Computed values

| Compound | Symmetry | Case | Theory | Result |
|---|---|---|---|---|
| monoclinic Y5ZrSb6 | C2/m | - | r2SCAN | shortest interatomic distance d_min 2.986 angstrom |
| orthorhombic La2Zn3GaGe4 | C222 | K dopant on a La site (K_{La}), substituted fraction x = 1/6 | r2SCAN | DOS within ~0.4 eV of E_F 0.260 states/eV per atom |